Computed values

hexagonal SiC (4H, P6₃mc) with 3.0×10²¹ Tl atoms/cm³ occupying 6.25% of the Si positions, neutral dopant array, 4 C nearest neighbours, h site, unrelaxed cell (undoped r2SCAN lattice), site symmetry 3m by r²SCAN (remark: not checked against measurements; another form is close in energy, and other methods may prefer it) => average Tl nearest-neighbor distance 2.135 Å, shortest distance from Tl to an atom in its first coordination shell 2.128 Å, maximum nearest-neighbour distance of Tl 2.138 Å, displacement of the Tl atom from its ideal lattice site 0.04 Å, mean undoped-host bond length at the substitution site 1.888 Å, average linear lattice expansion if the cell were free to relax 1.258 %